crystal	case	method	remark	E<sub>act</sub> [eV]
Ru(0001) with a terrace Cl coverage of 4.0 nm⁻²	etch step *RuO + *Cl → RuOCl(g) (the Ru is an adatom, and takes Cl from the terrace), 1.01 nm² cell	r²SCAN+rVV10	not checked against measurements; a higher saddle may lie on the way	0.41